Simulation summary

[r²SCAN+U] GaCrVO6 (P42nm): net magnetic moment μ = 0.22 μB/atom
[r²SCAN+rVV10] KAlGeSe3 (P21/m): Ge–Se nearest-neighbor distance = 2.43 Å, Al–Se nearest-neighbor distance = 2.51 Å, K–Se nearest-neighbor distance = 3.26 Å
[r2SCAN meta-GGA] Nb3VC2P2 (P3m1): ⟨q_Bader⟩(Nb) = 1.55 e, ⟨q_Bader⟩(V) = 1.39 e, ⟨q_Bader⟩(C) = -1.81 e, ⟨q_Bader⟩(P) = -1.21 e
[r2SCAN meta-GGA] Sr4HgSn2 (R-3m): E_above_hull = 6 meV/atom, cohesion energy = 2.76 eV per atom, density = 5.05 g/cm³, formation energy per atom including spin-orbit coupling = -0.747 eV per atom